Computed values

crystal	functional	remark	reaction energy (electronic) [eV]	Δ$_r$G at 200 °C, p$_i$ = 1 bar for every gas [eV]	Δ$_r$G at 300 °C, p$_i$ = 1 bar for every gas [eV]	Δ$_r$G at 400 °C, p$_i$ = 1 bar for every gas [eV]
reaction TaCp(CO)4(g) + 5/2 SiH2Cl2(g) → TaSi2(s) + 1/2 SiCl2(g) + 5/2 C2H2(g) + 4 CO(g) + 1/2 H2(g) + 4 HCl(g)	RPBE//rev-vdW-DF2	this method missed its lab check, putting depositions too far uphill	10.38	4.37	3.23	2.10